DFT results

Formula; System; Method; Remark; Forward activation energy [eV]
stepped Si(001)-(2×1) with nonrebonded SB steps, H-terminated except at the reaction site; "reaction SiH2Cl* + H* → SiH2* + HCl(g) (elimination from an adsorbed fragment; the group's Cl leaves with the other site's H) at two neighbouring atoms of a step's edge (Si-SiH2Cl and Si-H), A = 4.73 nm² per surface cell"; HSE06-D3(BJ)//r2SCAN+rVV10 with a ωB97M-V cluster correction; "not checked against measurements; a lower path may exist"; 3.25